Computed values

HSE run on Na3LiPo4Se4S4 in C222 (remark: doubtful: it includes the strain energy of another functional's geometry) finished: mixing energy relative to NaPoSeS and LiPoSeS in the I-4m2 structure = 2.831 meV/atom
HSE run on NaLi3Po4Se4S4 in C222 (remark: doubtful: it includes the strain energy of another functional's geometry) finished: mixing energy relative to NaPoSeS and LiPoSeS in the I-4m2 structure = 0.626 meV/atom